First-principles data

Within rev-vdW-DF2//r²SCAN+rVV10, the reaction In-O-H* + HfCl4 → In-O-HfCl3* + HCl (next cycle's ligand exchange; following O-H* + InMe3 → O-InMe2* + CH4 and then O-InMe2* + H2O → O-InMe(OH)* + CH4 and then O-InMe(OH)* + H2O → O-In(OH)2* + CH4; the grafted In is bonded to one O and one OH of the surface) on α-cristobalite SiO2(101) with 4.9 single silanols per nm² (1.63 nm² cell) (remark: r2SCAN+rVV10 missed its lab check on barriers) is found to have an activation energy with respect to the adsorbed reactant of 1.15 eV, a relative energy of the transition state (zero = separated reactants) of -0.61 eV, a ΔE‡_rev (adsorbed products) of 0.01 eV and a maximum uphill energy along the full pathway through desorption, from any state to any later one of 1.39 eV. The etch step (*Si)SiCl3 + *Si-Cl → *Si-*Si + SiCl4(g), where the two that stay were already bonded before the step (SiCl4 leaving, with a neighbour's Cl; once the site has reacted with 2 HCl) on mono-Cl-terminated Si(100)-(2×1) (one Cl bonded to each dimer atom) (lateral cell area of 1.18 nm²) was studied in HSE06-D3(BJ)//r²SCAN+rVV10 with a CCSD(T) cluster correction (remark: r2SCAN+rVV10 missed its lab check on barriers; includes the strain of a crowded layer), where its energy barrier equals 1.68 eV and its barrier for the reverse step, starting from the adsorbed products equals 0.94 eV.